Calculated properties

compound; system; method; remark; result
fluorinated (001) surface of monoclinic HfO2 with a bridging F coverage of 7.6 nm⁻²; "N atom (bonded to 2 C and Hf; one of 2 alike) of intact adsorbed Hf(NMe2)4, coverage = 0.95/nm2"; r²SCAN ΔSCF on r²SCAN+rVV10 geometries; "its lab check passed, but had no case like this; one of several forms of this termination; the surface is metastable, as it has a lower form"; EB(N 1s) (adsorbate-free surface E_vac = 0, calibrated to one experimental line) 403.29 eV
AlN(10-10), with one NH2 on each top Al and one H on each top N; "N atom (in CH6AlN2; bonded to H, N and Al; accepting 2 H bonds from N, donating an H bond to N) of the adsorbed product of the step N-AlMe2* + N2H4 → N-AlMe(NHNH2)* + CH4 (earlier: AlMe3 monomer binds at N-H and loses Me as CH4), coverage 1.08 per nm²"; r²SCAN ΔSCF on r²SCAN+rVV10 geometries; "its lab check passed, but had no case like this; the product may have lower forms"; "EB(N 1s) (adsorbate-free surface E_vac = 0, calibrated to one experimental line) 402.32 eV; N 1s CLS relative to the substrate component 1.45 eV; initial-state N 1s chemical shift referenced to the substrate signal 0.51 eV; final-state contribution to the N 1s core-level shift relative to the substrate peak 0.94 eV"
β-Si3N4(0001) termination carrying 6.0 OH + 6.0 NH per nm²; "surface N atom (bonded to 2 H and 2 Si; donating 2 H bonds to O; 1.3 Å below the adsorbate-free surface's top heavy atom) beside intact adsorbed ZrCl4, coverage = 0.67/nm2"; HSE06 ΔSCF on r²SCAN+rVV10 geometries; "its lab check passed, but had no case like this; the surface is metastable, as it has a lower form; a bond of the surface opens"; "EB(N 1s) (adsorbate-free surface E_vac = 0, calibrated to one experimental line) 405.94 eV; N 1s CLS relative to the substrate component 3.04 eV"
distorted cubic TaN(100) without adsorbates; "surface N atom (bonded to 5 Ta, and to Ru of the adsorbate; 0.8 Å below the adsorbate-free surface's top heavy atom) beside intact adsorbed RuO4, coverage = 0.65/nm2"; RPBE ΔSCF on r²SCAN+rVV10 geometries; "its lab check passed, but had no case like this; the thin slab distorts; the surface is metastable, as it has a lower form; partly dissociated, with a bond stretched by over 18%; may be in another magnetic state; the slab is probably too thin, so it may be 0.4 eV off; a bond of the surface opens"; "EB(N 1s) (EF = 0, calibrated to one experimental line) 397.53 eV; N 1s CLS relative to the substrate component -0.92 eV"
amorphous Al2O3 sandwiched between TiN(001) electrodes with 5.2 additional O atoms/nm²; "N atom (bonded to 6 Ti at 2.10 to 2.15 Å; 3.0 Å from the defect's centre; 2.2 Å into the electrode from the electrode's other outer plane) at an N vacancy (4.3 Å into the electrode from the electrode's outer plane) in a stack"; r²SCAN ΔSCF; "atoms' shifts narrowly missed their lab check; one small model of the interface; the stack has a lower, rebuilt form"; "N 1s core-electron binding energy (CEBE) from the Fermi level, with one-line calibration to experiment 397.13 eV; N 1s core-level shift relative to the mean binding energy inside the defect-free electrode -0.16 eV"
clean monoclinic ZrO2(-111) surface; N atom (bonded to 2 C and Si) of intact adsorbed SiH(NMe2)3, coverage = 0.75/nm2; PBEsol ΔSCF on r²SCAN+rVV10 geometries; its lab check passed, but had no case like this; EB(N 1s) (adsorbate-free surface E_vac = 0, calibrated to one experimental line) 403.19 eV
pristine Pt(111); "N atom (in N2; bonded to N) of reacted N2O (split into N2 (on Pt) and O (on Pt)), coverage = 0.94/nm2"; RPBE ΔSCF on r²SCAN+rVV10 geometries; other products may be lower; EB(N 1s) (EF = 0, calibrated to one experimental line) 399.24 eV
(2×1)-reconstructed bare diamond(100) surface with unbuckled dimers; "N atom (in C4H12NSi; bonded to 2 C and Si) of reacted SiMe3(NMe2) (split into C4H12NSi (on C) and CH3 (on C)), coverage = 0.99/nm2"; HSE06 ΔSCF on r²SCAN+rVV10 geometries; "its lab check passed, but had no case like this; other products may be lower"; EB(N 1s) (adsorbate-free surface E_vac = 0, calibrated to one experimental line) 404.04 eV